DFT results

| Crystal | Space group | Case | Method | Remark | Result |
|---|---|---|---|---|---|
| SiCl3I adsorbed on Co/Si-terminated CoSi(100) | - | - | rev-vdW-DF2 | this method missed its lab check | E_ads (negative if bound) -1.03 eV; energy of formation from HCl(g), SiH4(g), HI(g) and H2(g) -4.03 eV |
| C15 CaPt2 | Fd-3m | r2SCAN structure | r²SCAN + SOC | - | ballistic conductance per unit area across the (001) plane 0.589 ×10¹⁵ S/m²; ballistic conductance per unit area across the (110) plane 0.604 ×10¹⁵ S/m²; ballistic conductance per unit area across the (111) plane 0.575 ×10¹⁵ S/m² |
| transition state of the gas-phase ligand exchange Si(CH3)3(N(CH3)2) + AlH3 → SiH(CH3)2(N(CH3)2) + AlH2(CH3) | - | singlet PES | ωB97X-D3(BJ) | - | magnitude of the imaginary vibrational frequency 181 cm-1; additional inter-reactant N–Al bond distance 1.97 Å; Mayer bond order (MBO) of the additional N–Al bond linking the reactants 0.60; additional inter-reactant Si–Al bond distance 2.50 Å; Mayer bond order (MBO) of the additional Si–Al bond linking the reactants 0.27; sum of Hirshfeld charges on the atoms of the first reactant 0.14 e |
| α-cristobalite SiO2(101) with 4.9 single silanols per nm² | - | surface O atom (bonded to H and Si, and to Hf of the adsorbate; level with the adsorbate-free surface's top heavy atom) beside the adsorbed product of the step O-Hf(NEtMe)3* + NH3 → O-Hf(NH2)(NEtMe)2* + HNEtMe (earlier: Hf(NEtMe)4 binds at O-H and loses NEtMe as HNEtMe), coverage 0.61 per nm² | HSE06 ΔSCF on r²SCAN+rVV10 geometries | its lab check passed, but had no case like this; the product may have lower forms | oxygen 1s ionisation energy referred to the adsorbate-free surface's vacuum level after calibration against a single measured line 538.97 eV; EB(O 1s) − EB(substrate O 1s) 1.02 eV |
| F2 on F-terminated wurtzite ZnO(10-10), 11.9 F per nm² | - | coverage 0.75 per nm², reacted: split into 2 × F (on Zn), 1 F-F bond opened | RPBE-D3//r²SCAN+rVV10 | not checked against measurements; the surface is metastable, as it has a lower form; other products may be lower | ΔE_ads, reactive, from the gas phase (exothermic < 0) -2.62 eV |
| clean copper (111) surface | - | RuO4 adsorbed on a full inhibitor layer of trichloro(propyl)silane (bound by Si(nPr)Cl3 → SiC3H7Cl2* + Cl*; 2.0 per nm²), lateral cell area: 1.48 nm² | transition-state theory on r²SCAN+rVV10 | not checked against measurements; it binds more strongly between the inhibitors; with estimated vibrations | molecular desorption activation energy from the local Arrhenius slope at 250 °C 0.57 eV; log10(A_des / s⁻¹) for molecular desorption at 250 °C 15.4; decadic logarithm of the molecular desorption rate constant in s⁻¹ at 150 °C 8.6; decadic logarithm of the molecular desorption rate constant in s⁻¹ at 250 °C 9.9; decadic logarithm of the molecular desorption rate constant in s⁻¹ at 350 °C 10.8 |
| amorphous In-Ga-O with In:Ga = 1:1 | - | O atom (neighbours In at 2.14 Å (which has 5 O), In at 2.19 Å (6 O), In at 2.23 Å (6 O), In at 2.26 Å (6 O); 2.36 Å from the defect) at an O vacancy (charge +2; the missing O was bonded to 2 In and 1 Ga; nearest metals In at 2.1 Å, Ga at 2.5 Å, In at 2.6 Å, In at 3.2 Å and In at 3.3 Å), broadened by 1 eV, energy scale aligned to the experimental peak of ZnO | r²SCAN with a full core hole | such values missed their lab check; a learned potential made the glass; includes a lasting rearrangement of the glass | X-ray absorption onset E_onset at the O K edge (0.25 Mb criterion) 531.52 eV; normalized first moment of the O K-edge XAS spectrum over 528–548 eV 538.20 eV; O K-edge XAS peak position (1st of 3 peaks) 533.6 eV; energy position of oxygen K-edge XANES peak 2 of 3 537.8 eV; energy of the 3rd of 3 absorption maxima at the oxygen K edge 539.6 eV |
| the gas-phase reaction BH2I → BI + H2 | - | - | transition-state theory on r²SCAN-D4//PBE0-D3(BJ) with Lindemann falloff | the same calculation in ωB97M-V missed its lab check on main-group rates; the program warned about an electronic state | log10 of the rate coefficient in s⁻¹ at 300 °C with N2 as bath gas at 100 Pa -20.3 |
| bare, unpassivated (0001) surface of the α polymorph of Al2O3 | - | Si atom (bonded to 3 H and N) of intact adsorbed SiH3(NiPr2), surface coverage 0.73 nm⁻² | r²SCAN+rVV10 | at best metastable, as a reacted form is lower | Si-H bond length (min) 1.47 Å; longest Si–H bond length 1.49 Å; Si-N bond distance 1.82 Å; perpendicular height above the outermost heavy atom of the adsorbate-free substrate 2.8 Å |
| the (11-29)[1-100] symmetric tilt grain boundary in hcp Ru | - | - | r²SCAN | - | nearest-neighbor Ru-Ru distance (shortest) 2.37 Å |
| non-crystalline HfO2 | - | one Ne atom, at the top of the barrier in one periodic cell's bottleneck, closest contact 2.22 Å between Ne of the gas and O of the glass, opening centred 1.31 Å from the nearest atom of the undisturbed structure | r²SCAN+rVV10 | a learned potential made the glass; bonds of the glass change; the gas only turns or shifts at the saddle; a lower path may be missing | Ne Bader charge -0.05 e; maximum atomic displacement of the glass 1.50 Å; strain energy of the glass network 2.04 eV |
| polar orthorhombic (Pca21) ZrO2 with Zn on 9.38% of the cation sites and compensating vacancies on 4.69% of the O sites | - | stress-free, one quasi-random Zr29Zn3O61 cell | GGA-PBEsol | not checked against measurements | ⟨ε∞⟩ 5.36 |
| gaseous CuH2 | - | name: copper dihydride | ωB97M-V//ωB97X-D3(BJ) | not checked against measurements; spin-contaminated | vertical ionization energy 9.87 eV |
| titanium monosilicide | Pnma, No. 62 | Si-rich by 0.2 at.% | RPBE + transition-state theory with r²SCAN vibrations | the same calculation in r2SCAN missed its lab check on diffusion in compounds; leaves out a mechanism that could be faster; a lower path may exist | activation energy for net-transport (non-tracer) diffusion of Ti along the c axis at 300 °C 2.85 eV; log10 D_Ti (cm²/s) at 100 °C, ∥ c, net transport, not tracer -43.2; log10 D_Ti (cm²/s) at 300 °C, ∥ c, net transport, not tracer -29.8; log10 D_Ti (cm²/s) at 400 °C, ∥ c, net transport, not tracer -26.1 |
| gas-phase reaction Fe(iPr-amd)3 + H2O → Fe(OH)(iPr-amd)2 + HiPr-amd | - | iPr-amd: N,N'-diisopropylacetamidinato | ωB97M-V//PBE0-D3(BJ) | not checked against measurements; a ground state's spin is unsure; the barrier from the reactants' complex may be much higher | enthalpy of activation at 298 K (one step, relative to separated reactants) 40.6 kJ/mol; Gibbs free energy of activation at 298 K and 1 bar (one step, relative to separated reactants) 94 kJ/mol; Gibbs free energy of activation at 500 K and 1 bar (one step, relative to separated reactants) 129 kJ/mol; Gibbs free energy of activation at 700 K and 1 bar (one step, relative to separated reactants) 165 kJ/mol |
| superlattice built from repeated rutile TiO2/HfO2 (001) bilayers | - | 1 and 1 cation planes in turn, stress-free, space group Cmm2 | r²SCAN+rVV10 | not checked against measurements | mean Hf–X distance (X = bonded atom) 2.071 Å; shortest nearest-neighbour bond length at Hf sites 2.059 Å; effective co-ordination number of hafnium 6; largest deviation of Hf from its ideal lattice site 0.01 Å; mean Ti–X distance (X = bonded atom) 1.934 Å; shortest nearest-neighbour bond length at Ti sites 1.853 Å |